First-principles data

BaLuCuFeO5 (space group P4mm), -0.75% uniaxial strain along [110]
functional: MS-PBEl
remark: not the ground state
net spin moment: 0.54 μB per atom

VNbO4 (space group Cmm2), spins up-up-down
functional: DFT-LDA
net spin moment: 0.09 μB per atom